Computed values

formula & symmetry & system & theory & remark & formation energy [eV] \\
\hline
SnSi7C2Ge6 & Imm2 & neutral Si antisite on the Ge site (Si_Ge) (site 1 of 3), 32-atom cell, chemical potentials of the pure elements & HSE06 hybrid DFT & doubtful: it includes the strain energy of another functional's geometry & -0.12 \\